According to PBEsol on HSE06 geometries, Lu on Hf's site next to interstitial Li in monoclinic HfO2 (space group P21/c) (charge +1, spin 1/2, about C1 symmetry, nucleus: O with 3 Hf at 2.06 to 2.14 Å, 2.65 Å from the atom with the most spin) has a ¹⁷O isotropic hyperfine coupling constant of -4.79 MHz, an axial component of the ¹⁷O hyperfine tensor, (A∥ − A_iso)/2 of -14.5 MHz, a quadrupolar coupling constant χ of oxygen-17 of 1.07 MHz and a site spin magnetisation (Voronoi-cell integration) of 0.092 electrons.
According to r2SCAN, a Zn atom (bonded to 4 O; 3.93 Å from the defect) at an O vacancy with one H 2.9 Å away (charge -1; as H on metal; the missing O was bonded to 1 In and 3 Zn; the metals nearest to the vacant site are Zn at 1.5 Å, Zn at 1.6 Å, Zn at 1.9 Å, In at 2.7 Å and In at 2.9 Å) in amorphous InZnO_x (In/Zn = 1/2) (remark: such values missed their lab check; a learned potential made the glass; metals trap two of the electrons, and in HSE06 such forms are almost never as stable as charge +1) has a ⁶⁷Zn quadrupole coupling constant (C_Q) of 29.3 MHz and an EFG asymmetry parameter η of 0.48.
According to RPBE//rev-vdW-DF2, the reaction Co(CO)3(NO)* → Co(CO)3* + NO* on Al/Co-terminated CoAl(110) precovered with 14.3 Al per nm² (0.91 nm² cell) (remark: the surface itself rearranges; the layer rearranges into a lower form than its reference; an adsorbed state may be short-lived; only an estimate, as no saddle converged) has a transition-state energy relative to the adsorbed reactant of 0.43 eV.
At the rev-vdW-DF2 level, (CH3)3CNH2* → CH3C(CH2)(CH3)NH2* + H* on Ir(111) with 2.5 Me-amd per nm² (1.61 nm² cell, Me-amd: N,N'-dimethylacetamidinate) (remark: this method missed its lab check on clean surfaces' barriers) shows a transition-state energy relative to the adsorbed reactant of 0.77 eV.
According to DD-r2SCAN, As on Si's site next to Cl on C's site in 4H-SiC (space group P63mc) (on the hexagonal site of C and the hexagonal site of Si, net spin 0 μB at charge +2 and 1 μB at charge +1, in a metastable form at charge +2) (remark: depends on the cell's size; such values missed their lab check) has a vertical emission energy for radiative capture of an electron by the defect in charge state +2 of 0.76 eV, a vertical optical ionization energy, electron to the conduction band, initial charge state +1 of 1.93 eV, a vertical optical emission energy, defect to valence band, charge +1 before capture of 1.57 eV and an E_opt (vertical), hole photoionization to the valence band from charge +2 of 2.74 eV.
According to PBEsol, the band of the W-F stretch of F bonded to W (the higher in wavenumber of 2 such; one mode per cell) at the reacting site before the step O-H* + O-WF5* → (O)2WF4* + HF (earlier: WF6 binds at O-H and loses F as HF) on amorphous InGaZnO4 surface model (OH coverage = 6.9 nm⁻²) (in-plane cell area of 1.2 nm²) (remark: one small patch, and a learned potential made the glass) has an avg. bond length (stretching bonds) of 1.868 Å.
According to harmonic transition-state theory on RPBE//rev-vdW-DF2, the reaction CH3CH2I* → CH2CH2I* + H* on Ru(0001) precovered with 2.9 TMM per nm² (1.02 nm² cell, tmm: trimethylenemethane) (remark: further bonds break past the saddle; the reactant is unbound in this method, so this means little) has a log10 of the rate constant of the forward reaction in s⁻¹ at 200 °C of -11.6, a log10 of the rate constant of the forward reaction in s⁻¹ at 300 °C of -7.5 and a log10 of the rate constant of the forward reaction in s⁻¹ at 400 °C of -4.6.
According to ωB97M-V/C-PCM//B3LYP-D4, the oxalic-acid wet-etch step cleaving the W-O bond of WO2(OH)-OWO2OH, a cluster representing WO3, in water (pathway with the entering group first bound to the metal, at 1 M etchant with 3 more explicit waters) (remark: this method missed its lab check; the change with temperature is unreliable; the metal has fewer neighbors than in many solids, so may react far more easily than its film; the metal may hold too few waters; ωB97M-V's barriers on metals are below measured ones; forms with a further bridge, which can be much lower, were left out) has a lg(k/s⁻¹) per bond from Eyring theory at 80 °C and c(etchant) = 1 mol/L of 6.0.
According to LAK on r2SCAN geometries, the F-43m InP host with arsenic incorporated at 1.56% of the phosphorus lattice positions (3.1×10²⁰ cm⁻³) (periodic doping, neutral charge state, lattice vectors held at pristine r2SCAN+rVV10 values, SOC off) (remark: not checked against measurements) has an electron–dopant scattering potential (rms matrix element × cell volume) for states 0.93 Å⁻¹ apart and 0.88 eV from the band edge of 11 eV Å³.
According to HSE06 on r2SCAN geometries, the F-43m GaP host with selenium incorporated at 3.12% of the phosphorus lattice positions (7.7×10²⁰ cm⁻³) (periodic neutral impurities, r2SCAN lattice of the undoped host, spin-orbit coupling neglected) (remark: this method missed its lab check; the sampled k-points may miss some valleys) has an optical effective mass for the same electron doping modelled by a uniform neutralising background instead of dopants of 0.418 m_0 and an unscreened ω_p of the jellium-compensated pristine host at equal electron concentration of 1.60 eV.
At the r2SCAN+rVV10 level, the reaction Ti-O + NH3 → Ti-NH2 + H-O of one molecule with one Ti-O bond in TiSi2O6 (amorphous) (TS, one representative scissile bond (originally 1.93 Å), attacked Ti centre bound to 5 O, leaving-group O bound to 3 Ti at 92° and 128° to the scissile bond) (remark: a learned potential made the glass; other bonds change too) shows a magnitude of the imaginary frequency with all other glass atoms fixed of 120 cm-1, an interatomic distance from the attacked Ti center to the leaving-group O of 3.74 Å, a Ti–N distance (attacked atom to the molecule's N) of 2.00 Å, a N(molecule)–H(transferred) distance of 1.94 Å and a distance between the leaving-group oxygen and the transferring hydrogen of 0.99 Å.
At the DD-RSH-CAM level, the point defect Ag_Y in trigonal YOF shows a full width at half maximum of the emission band at 300 K for electron capture at charge -1 of 0.75 eV.